Simulation summary

We ran PET-MAD-S 1.6 (machine-learned potential) on Cl substituting for Se (site 3 of 3) in Ta2Se3Te (No. 187) (1-in-18 replacement) (remark: doubtful: it includes the strain energy of another functional's geometry) and found that its substitution energy is -0.75 eV.